First-principles data

According to PBE+D3(BJ), the In_W defect (site 1 of 4) in ordered WS0.25Se1.75 in P3m1, No. 156 (1-in-12 replacement) (remark: doubtful: the moment doesn't fit the electron count, so bands are partly filled on this k-mesh) has a net spin moment of the cell of 0.747 μB and a largest spin moment on one atom of 0.169 μB. At the DFT-PBEsol level, the neutral V_As defect (site 4 of 5) in ordered Ga0.8Al0.2As in Cm, No. 8 (30-atom supercell) shows a calculated gap between filled and empty levels of 0.000 eV.